{"formula": "oxygen vacancy in amorphous indium–zinc oxide (In:Zn atomic ratio 1:3)", "xc": "HSE", "remark": "a learned potential made the glass; not checked against measurements", "standard deviation over samples of the long-range migration barrier from the deepest site (charge +2) [eV]": 0.23}
{"formula": "HCOOH on clean AlN(10-10)", "case": "coverage 1.08 per nm², reacted: split into CHO2 (on Al) and H (on N), 1 O-H bond opened", "xc": "ωB97M-V//r²SCAN+rVV10", "remark": "not checked against measurements; other products may be lower", "reactive adsorption energy from the gas (negative if exothermic) [eV]": -4.33}